First-principles data

Ru(CH2CHCHCH2)(PhEt) adsorbed on Ru(0001) precovered with 7.5 O per nm² (1.59 nm² cell, PhEt: ethylbenzene) was studied in rev-vdW-DF2 (remark: an adsorbate's ring lies on the surface, and has nearly left its metal; an adsorbed state may be short-lived), where its shortest bond from adsorbate Ru to surface Ru equals 2.49 Å, its shortest interfacial H–Ru bond, adsorbate H to surface Ru equals 1.92 Å, its shortest interfacial C–Ru bond, adsorbate C to surface Ru equals 2.19 Å, its d_max(Ru-C) within the adsorbate equals 2.21 Å, its largest C-C bond length inside the adsorbate equals 1.54 Å and its r(C–H) within the adsorbate equals 1.15 Å.
RuO₃(OH) on the mixed aluminum/ruthenium-terminated RuAl (110) surface was studied in rev-vdW-DF2, where its shortest bond from adsorbate Ru to surface Ru equals 2.46 Å, its shortest interfacial Ru–Al bond, adsorbate Ru to surface Al equals 2.91 Å, its shortest interfacial O–Al bond, adsorbate O to surface Al equals 1.88 Å, its shortest interfacial O–Ru bond, adsorbate O to surface Ru equals 2.19 Å, its d_max(Ru-O) within the adsorbate equals 2.30 Å and its r(O–H) within the adsorbate equals 0.98 Å.